Simulation summary

## Cl on O's site in amorphous InGaZnO4 of low density (4.75 g/cm³), at an O site originally bonded to Zn at 2.06 Å, In at 2.07 Å, In at 2.09 Å, Fermi level at the conduction band minimum, against ½Cl2 and ½O2
HSE06 (relaxed in HSE06) results
remark: a learned potential made the glass; not checked against measurements; one site in one model
defect formation energy, q = +1: 0.91 eV

## Ru(acetylacetonate)(CO) adsorbate on the Ru(101̄1) slab, acac: acetylacetonate
RPBE//rev-vdW-DF2 results
remark: the same calculation in rev-vdW-DF2 missed its lab check
formation energy ΔEf with respect to solid ruthenium and gaseous CH₄, H₂O and H₂: 7.62 eV